GGA-PBEsol gives Hf3ZrTi2N6 [C2/m] an average volume per atom of 10.8 Å^3/atom.

MACE-MPA-0 (machine-learned potential) gives Fe3Co2Ni [P4/mmm] (biaxially strained by +1% in the (100) plane) an average volume per atom of 11.8 Å^3/atom.